{"compound": "orthorhombic C4H9NSe3", "space_group": "P212121, No. 19", "method": "HSE06+D3", "calculated minimum vertical band gap [eV]": 1.839, "hole effective mass (harmonic mean over directions) [mₑ]": 1.195}